First-principles data

With r²SCAN+rVV10, we obtain for one Sc atom on free-standing monolayer h-BN with a six-atom hole (one ring) (where it lands) a Q_B(Sc) of 1.75 e, a Hirshfeld magnetic moment of Sc of 0.17 Bohr magnetons, a total magnetic moment of 1 Bohr magnetons, a shortest Sc-N distance of 2.11 Å and a shortest Sc-B distance of 2.38 Å.